crystal	symmetry	system	method	remark	result
VO2	Pnnm	on the lattice of MnO2	PBEsol+DMFT	-	max. long-lived d moment (PM state) 0.650 μ_B; largest instantaneous d-shell magnetic moment 1.566 μ_B; quasi-particle mass in units of the bare band mass 2.064
LiTiPtIn	F-43m	-	LDA	-	formation energy -0.73 eV per atom
Sr3GeO4	Amm2, No. 38	-	PBEsol	doubtful	conduction-band effective mass 1.03 m₀
Ir2ZnSi	P4/mmm, No. 123	-	r2SCAN	-	atomic volume 13.3 Å³ per atom